| crystal | system | theory | remark | binding energy E_b of the aluminum 2p3/2 level with respect to the vacuum level of the surface without adsorbates (calibrated to one measured line) [eV] |
|---|---|---|---|---|
| bare α-Al2O3(0001) | surface Al atom (bonded to 3 O, and to N of the adsorbate; 0.5 Å above the adsorbate-free surface's top heavy atom) beside the adsorbed product of the step SiMe2(NMe2)2 → SiMe2(NMe2)* + NMe2*, coverage 0.73 per nm² | r²SCAN ΔSCF on r²SCAN+rVV10 geometries | its lab check passed, but had no case like this; its calibration, in a metal, may not carry over; the product may have lower forms | 77.14 |